First-principles data

Compound  Space group  Case  Theory  Specific surface energy [J m⁻²]
InAlO3 (1 2 0)  Pnma, no. 62  -  r2SCAN  1.6
Sr3Nb2O7 (1 0 1)  I4/mmm, no. 139  -  r2SCAN  1.1
Y4PtZn (1 0 0)  F-43m, no. 216  -  r2SCAN  1.2
SrGeTeO6 (0001)  P312, no. 149  -  PBEsol  0.9
ScTe2 (1 1 4)  Immm, no. 71  -  r²SCAN+rVV10  0.5
ThRu3C (2 2 1)  Pm-3m, no. 221  -  r2SCAN  2.3
C49 hafnium disilicide (0 0 1)  -  -  r2SCAN  1.5
ZrAl4C4 (0001)  P-3m1, no. 164  -  r2SCAN  1.2
Pd5Al3  Pbam  (031) surface  r2SCAN  1.6
Sc2Cu5Ga3 (0 2 1)  Cmc21, no. 36  -  r2SCAN  1.5
SrBi2O6 (2-1-12)  P-31m, no. 162  -  r²SCAN+rVV10  1.0
HoAlGe  Cmcm  (110) surface  r²SCAN+rVV10  1.4